First-principles data

alpha-Mg₂SiO₄; r2SCAN; net moment 0.00 μB per atom
Sc3Ge7 [Cmmm]; linear response in r2SCAN; electron-phonon coupling λ 0.52
MgHg₂Se₃ [Imm2, #44]; Boltzmann equation in r2SCAN+rVV10; mean width of the phonons, as a share of their frequency, at 300 K by the Boltzmann equation in r2SCAN 9.23 %
KLaS₂ [R3̄m, #166]; r2SCAN+rVV10; net moment 0.00 μB per atom